First-principles data

At the GGA-PBE level, an Al dopant on a Cd site in rhombohedral CdGeN2 (cadmium germanium nitride) in R3m (1 of 7 replaced) shows an average DOS within approximately ±0.4 eV of the Fermi level of 0.070 states/eV per atom.
According to SCAN, HfZr5N6 in P-6m2 has an average DOS within approximately ±0.4 eV of the Fermi level of 0.256 states/eV per atom.
According to DFT-LDA, a neutral Pt vacancy defect (site 2 of 3) in trigonal Pt3S2Se4 in P3m1 (cell size N_atoms = 36) has an average DOS within approximately ±0.4 eV of the Fermi level of 0.323 states/eV per atom.
According to GGA-PBE, an isolated sheet of ordered Sn0.5Ge0.5STe has an average DOS within approximately ±0.4 eV of the Fermi level of 0.312 states/eV per atom.
According to r²SCAN, delta-Ni2Al3 has an average DOS within approximately ±0.4 eV of the Fermi level of 0.272 states/eV per atom.
According to r2SCAN+SOC, an Al dopant on a Ge site in triclinic W2MoGeSi5 in P1 (1 of 4 replaced) has an average DOS within approximately ±0.4 eV of the Fermi level of 0.143 states/eV per atom.
According to GGA-PBE, TaNbN2 in Pm has an average DOS within approximately ±0.4 eV of the Fermi level of 0.130 states/eV per atom.
According to GGA-PBEsol, rhombohedral In2SiS in R3m has an average DOS within approximately ±0.4 eV of the Fermi level of 0.189 states/eV per atom.
According to optB88-vdW, Ti2S3Se in P3m1 has an average DOS within approximately ±0.4 eV of the Fermi level of 0.239 states/eV per atom.
At the SCAN level, orthorhombic ordered Ba0.5Ca0.5MgZn in Amm2 shows an average DOS within approximately ±0.4 eV of the Fermi level of 0.610 states/eV per atom.
At the GGA-PBEsol level, a neutral Cu vacancy in Pt3CuAl4 in R3 (32-atom cell) (remark: doubtful) shows an average DOS within approximately ±0.4 eV of the Fermi level of 0.186 states/eV per atom.
At the GGA-PBE level, GeSi4C in Imm2 shows an average DOS within approximately ±0.4 eV of the Fermi level of 0.058 states/eV per atom.
According to r²SCAN, an Al dopant on a Li site in hexagonal antiperovskite LiBa3N (1 of 6 replaced) has an average DOS within approximately ±0.4 eV of the Fermi level of 0.722 states/eV per atom.
At the r²SCAN level, a neutral Nb vacancy defect (next to 2 C and 4 N) in orthorhombic Nb2WCN2 in Amm2 (cell size N_atoms = 30) shows an average DOS within approximately ±0.4 eV of the Fermi level of 0.199 states/eV per atom.
According to GGA-PBEsol, a neutral O interstitial in HfRuP in P31m (27-atom cell) has an average DOS within approximately ±0.4 eV of the Fermi level of 0.444 states/eV per atom.
According to r2SCAN+SOC, tetragonal BaPtSi3 in I4mm has an average DOS within approximately ±0.4 eV of the Fermi level of 0.312 states/eV per atom.
According to GGA-PBE, cubic Sr3NbO4 in Pm-3m has an average DOS within approximately ±0.4 eV of the Fermi level of 0.485 states/eV per atom.
According to rev-vdW-DF2, tetragonal NbW4 in I4/mmm has an average DOS within approximately ±0.4 eV of the Fermi level of 0.422 states/eV per atom.
At the vdW-DF-cx level, tetragonal ordered Sn0.75Si0.25 in I-42d shows an average DOS within approximately ±0.4 eV of the Fermi level of 0.475 states/eV per atom and a ΔE_mix vs. I41/amd Sn and I41/amd Si of 85.49 meV per atom.
At the r²SCAN level, the neutral C interstitial in monoclinic Ti3TaSi8 in Cm (cell size N_atoms = 24) shows an average DOS within approximately ±0.4 eV of the Fermi level of 0.341 states/eV per atom.
At the GGA-PBEsol level, a Pb dopant on a Mo site in tetragonal MoGaAs in I4mm (Pb doping level: 20%) shows an average DOS within approximately ±0.4 eV of the Fermi level of 0.470 states/eV per atom.
At the vdW-DF level, Hf4CN3 in Pm-3m shows an average DOS within approximately ±0.4 eV of the Fermi level of 0.282 states/eV per atom.
At the GGA-PBE level, hexagonal ReFeAs in P-62m shows an average DOS within approximately ±0.4 eV of the Fermi level of 0.790 states/eV per atom, a spin polarization near the Fermi level of 5.38 % and a largest atomic spin magnetic moment of 0.367 μB.
According to GGA-PBEsol, a Ga dopant on a Pb site in tetragonal PdPb2 in I4/mcm (1 of 16 replaced) has an average DOS within approximately ±0.4 eV of the Fermi level of 0.488 states/eV per atom.
At the GGA-PBE level, monoclinic Ti6C5N in C2/m shows an average DOS within approximately ±0.4 eV of the Fermi level of 0.190 states/eV per atom.
According to GGA-PBE, a neutral Si vacancy (site 1 of 4) in Pt8Ge3Si5 in Pm (32-atom cell) has an average DOS within approximately ±0.4 eV of the Fermi level of 0.266 states/eV per atom.
At the DFT-LDA level, In at a substitutional site in gamma-nickel (In doping level: 12.5%) shows an average DOS within approximately ±0.4 eV of the Fermi level of 1.296 states/eV per atom, a spin polarization near the Fermi level of -38.19 % and a largest atomic spin magnetic moment of 0.444 μB.
According to GGA-PBE, trigonal Bi7AsSe4 in P3m1 (remark: doubtful) has an average DOS within approximately ±0.4 eV of the Fermi level of 0.446 states/eV per atom.
At the MS2 level, tetragonal Ti2Nb2CN3 in I4/mmm shows an average DOS within approximately ±0.4 eV of the Fermi level of 0.398 states/eV per atom.
According to GGA-PBE, a neutral Si vacancy defect in tetragonal CaPd2Si2 in I4/mmm (cell size N_atoms = 25) has an average DOS within approximately ±0.4 eV of the Fermi level of 0.499 states/eV per atom.
According to vdW-DF-C09, a C dopant on a N site (site 2 of 3) in hexagonal HfNb5N6 in P-6m2 (C doping level: 5.56%) has an average DOS within approximately ±0.4 eV of the Fermi level of 0.245 states/eV per atom.
At the GGA-PBEsol level, a neutral Ge vacancy defect (site 3 of 4) in orthorhombic ordered Sn0.375Ge0.625 in Amm2 (cell size N_atoms = 32) shows an average DOS within approximately ±0.4 eV of the Fermi level of 0.278 states/eV per atom.